Simulation summary

At the r2SCAN meta-GGA level, Ti2VIn (space group P4/mmm) shows an average on-site plus induced spin moment μ$_{s}$ per V of 1.14 μB.